Simulation summary

compound	system	functional	remark	Bader charge of the attacked Si [e]	Bader charge of the leaving C [e]
Si$_{28}$B$_{24}$N$_{54}$C$_8$H$_{10}$ model of amorphous SiBCN with 8 at.% hydrogen	reaction Si-C + H2O → Si-OH + H-C of one molecule with one Si-C bond, at one 1.81 Å bond picked as typical, with the attacked Si bonded to 2 N and 2 C, and the leaving C to 2 B and 2 Si at angles of 81°, 104° and 132° to the bond, before the molecule comes	r2SCAN+rVV10	the glass is a bond-switching model	2.94	-2.72